{"compound": "SrNi2Sn2O7", "space_group": "I4/mmm", "method": "r2SCAN+U", "electrons per atom (filled shells, O 2p)": 5.2, "band centre from the valence band top (filled shells, O 2p) [eV]": -2.57}
{"compound": "La2Au3Al4Sn", "space_group": "P-4m2", "method": "DFT (r2SCAN)", "electrons per atom (filled shells, Al 3p)": 2.2, "band centre from the Fermi level (filled shells, Al 3p) [eV]": -3.19, "electrons per atom (filled shells, Sn 5s)": 1.2, "band centre from the Fermi level (filled shells, Sn 5s) [eV]": -8.13, "electrons per atom (filled shells, Sn 5p)": 2.8, "band centre from the Fermi level (filled shells, Sn 5p) [eV]": -3.71}
{"compound": "MnRh2Zn6", "space_group": "C2/m", "method": "DFT (r2SCAN)", "electrons per atom (filled shells, Mn 3d)": 5.6, "band centre from the Fermi level (filled shells, Mn 3d) [eV]": -3.07, "electrons per atom (filled shells, Rh 4d)": 8.8, "band centre from the Fermi level (filled shells, Rh 4d) [eV]": -2.44, "electrons per atom (filled shells, Zn 3d)": 10, "band centre from the Fermi level (filled shells, Zn 3d) [eV]": -7.65}
{"compound": "Cs3SbTe4", "space_group": "I-43m", "method": "r2SCAN+rVV10", "electrons per atom (filled shells, Cs 5p)": 6.0, "band centre from the valence band top (filled shells, Cs 5p) [eV]": -7.98, "electrons per atom (filled shells, Sb 5s)": 1.5, "band centre from the valence band top (filled shells, Sb 5s) [eV]": -9.73, "electrons per atom (filled shells, Sb 5p)": 2.9, "electrons per atom (filled shells, Te 5s)": 1.8}
{"compound": "K4Nb2Si8O23", "space_group": "P-1", "method": "DFT (r2SCAN)", "electrons per atom (filled shells, K 3p)": 6.0, "band centre from the valence band top (filled shells, K 3p) [eV]": -11.20, "electrons per atom (filled shells, Nb 4d)": 2.5, "band centre from the valence band top (filled shells, Nb 4d) [eV]": -3.13, "electrons per atom (filled shells, Si 3p)": 0.9, "band centre from the valence band top (filled shells, Si 3p) [eV]": -4.63}
{"compound": "La2Rh4GaGe3", "space_group": "P-4m2", "method": "DFT (r2SCAN)", "electrons per atom (filled shells, Ga 4s)": 1.1, "band centre from the Fermi level (filled shells, Ga 4s) [eV]": -6.69, "electrons per atom (filled shells, Ga 4p)": 1.9, "band centre from the Fermi level (filled shells, Ga 4p) [eV]": -3.24, "electrons per atom (filled shells, Ge 4s)": 1.3, "band centre from the Fermi level (filled shells, Ge 4s) [eV]": -9.20}
{"compound": "Ni21In2P6", "space_group": "Fm-3m", "method": "DFT (r2SCAN)", "electrons per atom (filled shells, Ni 3d)": 8.9, "band centre from the Fermi level (filled shells, Ni 3d) [eV]": -2.15, "electrons per atom (filled shells, In 5s)": 1.3, "band centre from the Fermi level (filled shells, In 5s) [eV]": -6.85, "electrons per atom (filled shells, In 5p)": 2.6, "band centre from the Fermi level (filled shells, In 5p) [eV]": -3.76}
{"compound": "ZnHf4N3", "space_group": "P63/mmc", "method": "DFT (r2SCAN)", "electrons per atom (filled shells, Zn 3d)": 9.9, "band centre from the Fermi level (filled shells, Zn 3d) [eV]": -6.88, "electrons per atom (filled shells, Hf 5d)": 2.7, "band centre from the Fermi level (filled shells, Hf 5d) [eV]": -3.60, "electrons per atom (filled shells, N 2p)": 4.1, "band centre from the Fermi level (filled shells, N 2p) [eV]": -5.82}